First-principles data

r²SCAN+SOC run on NbMo3 [P4/mmm, no. 123] finished: mean density of states in a window of roughly ±0.4 eV centred on EF = 0.503 states/eV per atom